Simulation summary

With PET-MAD-S 1.6 (machine-learned potential), we obtain for a neutral Sr vacancy in Sr2Mg6Zn3 (P31m) (33-atom cell, from the pure elements) a formation enthalpy of 2.67 eV.
With PBEsol, we obtain for a (0 1 0)-oriented surface of Mg₂HgS₃ (magnesium mercury sulfide) (Fdd2) (6.1 Å film) an ionization potential (IP) of 6.12 eV.
Calculations on the neutral point defect Al_Cu (site 2 of 3) in intermetallic Ti₅Cu₃Al₂ (P3m1) (40-atom cell, from the pure elements) with r2SCAN+D3(BJ) (remark: doubtful: it includes the strain energy of another functional's geometry) yield a formation enthalpy of -0.79 eV.
With SCAN, we obtain for Sr3Ca15Bi2Te16 (P1) (far pair) (remark: doubtful: the moment doesn't fit the electron count, so bands are partly filled on this k-mesh) a total spin moment per cell of 1.5 μB and a largest single-site spin moment (m_max) of 0.316 μB.
With PBEsol+DMFT, we obtain for Ga substituting for Fe in tetragonal Fe2B (I4/mcm) (1 in 16) a maximum dynamically screened moment of a d shell in the paramagnetic state of 1.184 μB and a largest instantaneous d-shell moment m_inst of 2.071 μB.
Calculations on intermetallic SrMg₄ (I4/m) with r2SCAN yield a density of electronic states g(E) within roughly 0.2 eV on either side of the Fermi level of 0.438 states/eV per atom.
Calculations on intermetallic Mn₅Co (P-62m) with PBEsol yield a frequency of the lowest Γ-point optical mode (negative values denote imaginary frequencies) of 187.9 1/cm.
Calculations on the intermetallic AgCu₉(1 1 0) surface (Pmmm) (4.2 Å film) with WC yield a work function Φ of 4.83 eV.
With PBEsol, we obtain for the (0001) surface of Ta2WCo9 (P-3m1) (6.2 Å film) a total magnetic moment per atom of 0.49 μB per atom.
Calculations on the neutral point defect V_Si (site 2 of 3) in La₂Rh₃ZnSi₄ (lanthanum rhodium zinc silicide) (P-4m2) (40-atom cell, from the pure elements) with r2SCAN+SOC (remark: doubtful: it includes the strain energy of another functional's geometry) yield a formation enthalpy of 1.95 eV.
With HSE06, we obtain for the point defect Cd_Mg in intermetallic Mg₄CuGa (I422) (1 in 16) a density of electronic states g(E) within roughly 0.4 eV on either side of the Fermi level of 0.324 states/eV per atom.
Calculations on the point defect Sn_P (4-fold site) in orthorhombic tungsten diphosphide (1 in 24) with r2SCAN yield an a-axis lattice constant of 3.192 angstrom, a b of 11.26 angstrom, a cell parameter along the c axis of 5.026 angstrom, an average distance from the dopant site to its nearest neighbor of 2.404 angstrom and a change in cell volume per atom of 1.833 %.